{"formula": "NbReS₄", "sg": "No. 2", "case": "Bi atom occupying a Nb lattice site, site fraction 1/6", "xc": "HSE06+D3(BJ)", "density of states N(E) averaged over approximately E_F ± 0.4 eV [states/eV per atom]": 0.110}
{"formula": "L12 TiPt₃", "sg": "No. 221", "case": "Cu atom occupying a Ti lattice site, site fraction 1/8", "xc": "hybrid DFT (HSE06)", "remark": "doubtful", "density of states N(E) averaged over approximately E_F ± 0.4 eV [states/eV per atom]": 0.316}